Calculated properties

crystal & case & theory & remark & log10 of the site-normalized net reaction rate in s⁻¹ at 150 °C, with competing channels neglected & log10 of the site-normalized net reaction rate in s⁻¹ at 250 °C, with competing channels neglected & log10 of the site-normalized net reaction rate in s⁻¹ at 350 °C, with competing channels neglected & log10 of the site-normalized net reaction rate in s⁻¹ at 450 °C, with competing channels neglected \\
\hline
a-SiO$_{2}$ (4.1 OH/nm²) & reaction C4H12NOSi* + H* → C4H13NOSi at a full inhibitor layer of bis(dimethylamino)dimethylsilane (bound by SiMe2(NMe2)2 + H* → SiC4H12N* + C2H7N; 2.1 per nm²), 1.45 nm² periodic slab model & transition-state theory on optB88-vdW//r2SCAN+rVV10 & r2SCAN+rVV10 missed its lab check on layers' densities and losses; a lower path may exist; one patch of a glass that a learned potential made; the adsorbed product is no minimum; the loss may only thin the layer; the products lie above the transition state; the slab has a lower form & -10.0 & -4.5 & -0.8 & 1.6 \\